DFT results

Within r²SCAN+rVV10, the (01-12) surface of NaSc2PS2 (space group P-3m1) is found to have a surface energy γ of 0.72 J/m2. Cu4Si2SeS5 (space group P1) was studied in r2SCAN meta-GGA, where its ΔE_f equals -0.51 eV atom⁻¹. CaSn₄Te₅ (space group I4/m) was studied in r²SCAN+rVV10, where its ΔE_f equals -0.59 eV atom⁻¹. TiW3O8 (space group P63mc) was studied in r²SCAN+U, where its mass density equals 8.73 g cm⁻³ and its energy relative to competing phases equals 149 meV atom⁻¹. Within G0W0 with the Bethe-Salpeter equation (from r²SCAN), ordered Hg₀.₅Cd₀.₅Br₂ (space group R3̄m) is found to have a computed E_g^opt (G0W0+BSE) of 3.07 eV, a G0W0-BSE energy of the first direct exciton of 3.08 eV and a computed exciton binding energy included in the optical gap of 0.47 eV. Within r²SCAN+U, alpha-manganese selenide (space group Fm3̄m) is found to have a computed energy gap of 1.93 eV. In experiments on it, the band gap is 2.5 eV (NaCl type). Within r²SCAN+rVV10, K₃Tc₄O₁₂ (space group P4/mmm) is found to have a ΔE_f of -1.78 eV atom⁻¹. Within r2SCAN meta-GGA, LiGa3Sb2S2 (space group P-4m2) is found to have a net spin moment of 0.00 Bohr magnetons per atom. La₅Pb₃Ge (space group P6₃/mcm) was studied in r2SCAN meta-GGA, where its net spin moment equals 0.00 Bohr magnetons per atom. zinc-blende beryllium selenide (space group F4̄3m) was studied in Meep, on r²SCAN with the gap of HSE06, where its wire-grid PER at 193 nm equals 30.6 dB and its wire grid polarizer transmission (193 nm) equals 25 %. Within r2SCAN meta-GGA, ScSbO₄ (space group I4̄m2) (temperature: 300) is found to have a lattice contribution to the c-axis thermal conductivity at 300 K from Boltzmann transport theory at the r2SCAN level of 15.02 W/m-K. LiPtAsO₅ (space group C2/c) was studied in r2SCAN meta-GGA, where its shear elastic modulus equals 43 GPa and its tensile modulus equals 112 GPa.